Computed values

Within r2SCAN, a Zn atom (bonded to 4 O; 3.40 Å from the defect) at interstitial H (charge -1; as H on metal; nearest metals Zn at 1.6 Å, Zn at 1.7 Å, In at 3.3 Å, Zn at 3.4 Å and Zn at 3.4 Å) in amorphous InGaZnO4 of low density (5.24 g/cm³) (remark: such values missed their lab check; a learned potential made the glass; usually not the lowest form at this charge) is found to have a ⁶⁷Zn quadrupole coupling constant (C_Q) of -16.4 MHz and a η (EFG) of 0.83.
The etch step (*Ge)(*GeH)(*Si)Si(OH) + H2O(g) → (*GeH)(*Si)Si(OH)2 + *GeH (H2O breaking the Si-Ge back bond) on Si0.5Ge0.5(100), with OH on each dimer's Si and H on its Ge, on alternate sides of the row (at the Si that starts bonded to O at 1.66, Si at 2.36, Ge at 2.39 and Ge at 2.47 Å, whose 2.39 Å bond breaks, 1.22 nm² cell) was studied in r²SCAN+rVV10 (remark: one random arrangement of the alloy), where its Si-O distance at the transition state (a bond that the reaction forms) equals 1.84 Å, its Ge-H distance at the transition state (a bond that the reaction forms) equals 2.11 Å, its scissile O–H bond length in the transition structure equals 1.03 Å and its scissile Si–Ge bond length in the transition structure equals 3.13 Å.
wurtzite-type AlN with calcium substituted on 4.17% and tantalum on 2.08% of the cation sites (0 GPa, Al$_{45}$Ca$_{2}$TaN$_{48}$ quasirandom supercell, single configuration) was studied in r²SCAN+rVV10, where its effective coordination number of Al equals 4.0, its mean bond length around Al equals 1.894 Å, its effective coordination number of Ca equals 4.0, its mean bond length around Ca equals 2.221 Å, its effective coordination number of Ta equals 4.0 and its mean bond length around Ta equals 1.942 Å.
the gas-phase dissociative ionization e⁻ + CH2(SiMe3)2 → (CH3)3SiCH2Si(CH2)(CH3)2 + H⁺ + 2 e⁻ (parent molecule: bis(trimethylsilyl)methane) was studied in r²SCAN-D4//ωB97X-D3(BJ) (remark: not checked against measurements), where its 0 K thermochemical threshold energy equals 17.70 eV.
Within transition-state theory on RPBE//r²SCAN+rVV10, the etch step (*O)2SiF2 + H2(g) → (*O)SiHF2 + *OH (H2 breaking the Si-O back bond) on low-quartz SiO$_{2}$ (0001) surface covered with geminal silanols at 9.7 OH groups per nm² (A$_{cell}$ = 1.44 nm²) (remark: r2SCAN+rVV10 missed its lab check on barriers; a higher saddle may lie on the way; a lower path may exist) is found to have a common logarithm of the rate in s⁻¹ per empty site for crossing the barrier from the gas at 1 Torr and 25 °C of -40.5, a common logarithm of the rate in s⁻¹ per empty site for crossing the barrier from the gas at 1 Torr and 250 °C of -21.4 and a common logarithm of the rate in s⁻¹ per empty site for crossing the barrier from the gas at 1 Torr and 600 °C of -11.3.
gaseous Ag(PMe3) (name: (trimethylphosphine)silver) was studied in ωB97M-V//ωB97X-D3(BJ), where its cation relaxation energy (E$_{relaxed}$ − E$_{neutral}$ geometry) equals -0.08 eV and its E$_{anion}$(relaxed, weakly bound fragments) − E$_{anion}$(neutral geometry) equals -0.85 eV.
Within B2GP-PLYP-D3(BJ)//ωB97X-D3(BJ), gaseous RuF2(CO)2 (name: dicarbonyldifluororuthenium) (remark: not checked against measurements; a ground state's spin is unsure) is found to have a VIE of 10.20 eV, an adiabatic ionisation potential (AIP) of 9.26 eV, a vertical electron affinity (VEA) of 1.95 eV and an adiabatic electron affinity EA_ad of 3.50 eV.
wurtzite-type AlN with magnesium substituted on 16.7% and silicon on 16.7% of the cation sites ((0001) film, +3% epitaxial strain, one Al$_{32}$Mg$_{8}$Si$_{8}$N$_{48}$ SQS supercell) was studied in HSE06 on r²SCAN+rVV10 geometries (remark: this method missed its lab check), where its calculated energy gap (counting any defect levels) equals 4.05 eV.
the reaction of SiH(CH$_{3}$)$_{3}$ with Si$_{2}$H$_{6}$ to form CH$_{3}$SiH(CH$_{3}$)SiH$_{3}$ and SiH$_{3}$CH$_{3}$ in the gas phase was studied in transition-state theory with Eckart tunneling on r²SCAN-D4//ωB97X-D3(BJ) (remark: not checked against measurements), where its log₁₀ of the second-order rate constant (cm³ molecule⁻¹ s⁻¹) in the infinite-pressure limit at 100 °C equals -61.6, its log₁₀ of the second-order rate constant (cm³ molecule⁻¹ s⁻¹) in the infinite-pressure limit at 200 °C equals -51.7, its log₁₀ of the second-order rate constant (cm³ molecule⁻¹ s⁻¹) in the infinite-pressure limit at 300 °C equals -45.3 and its log₁₀ of the second-order rate constant (cm³ molecule⁻¹ s⁻¹) in the infinite-pressure limit at 400 °C equals -40.7.
Within HSE06, a pair made of a substitutional indium atom and a substitutional tin atom in diamond cubic Si (charge 0, spin 1/2, about C3v symmetry, nucleus: Si with 4 Si at 2.35 to 2.36 Å, 5.86 Å from the atom with the most spin, mean of 3 alike) (remark: the isotropic part lacks core polarization) is found to have a ²⁹Si HFC A$_{xx}$ (principal value of smallest magnitude) of -4.26 MHz, an intermediate-magnitude principal value of the ²⁹Si hyperfine tensor of -4.58 MHz and a ²⁹Si A-tensor eigenvalue of greatest magnitude of -10.7 MHz.
Within harmonic transition-state theory on rev-vdW-DF2, O$_{2}$(ads) → 2 O(ads) on Ir(111) with 5.8 preadsorbed O atoms per nm² (slab cell with a surface area of 1.03 nm²) (remark: this method missed its lab check on clean surfaces' barriers) is found to have a 200 °C forward rate constant, log10(k/s⁻¹) of 11.1, a 300 °C forward rate constant, log10(k/s⁻¹) of 11.4, a 400 °C forward rate constant, log10(k/s⁻¹) of 11.7 and a log10 of the reverse rate coefficient in s⁻¹ per surface site at 300 °C, for unit coverages of the reacting species of -3.8.
Within B3LYP-D4/C-PCM with 12 explicit outer waters, the aqueous [Co(N$_{2}$H$_{4}$)(H$_{2}$O)$_{5}$]²⁺ ion (octahedral, quartet, ligand bound by 1 amine N; ligand, in any protonation state: hydrazine) is found to have a mean Co–N_amine distance of 2.156 Å, a mean bond length ⟨Co–O$_{w}$⟩ of 2.153 Å, a number of H-bonds donated by the solute to the outer waters of 11 and a H-bond count with outer waters (solute as acceptor) of 5.